Computed values

At the r2SCAN+rVV10 level, the reaction B-O + NH3 → B-NH2 + H-O of one molecule with one B-O bond in BPSG oxide with atomic ratios B/Si = 3/14 and P/Si = 2/14 (simulation cell Si28B6P4O75) (one 1.36 Å bond screened for low product energy, nearest neighbours 3 O for the attacked B and 1 B plus 1 Si for the leaving O, whose bond angle is 149°) (remark: the glass is a bond-switching model; other bonds change too) shows a zero-point contribution to the energy of reaction (referenced to the isolated molecule and pristine glass) of 0.10 eV. At the ωB97M-V//r2SCAN+rVV10 level, H2O on amorphous Si2N2O with 1.7 NH2/nm², 3.4 OH/nm² and 3.4 NH/nm² (non-dissociative adsorption, θ = 0.85 nm⁻²) (remark: not checked against measurements; one small patch, and a learned potential made the glass; the surface is metastable, as it has a lower form) shows an adsorption energy (negative if bound) of -0.80 eV.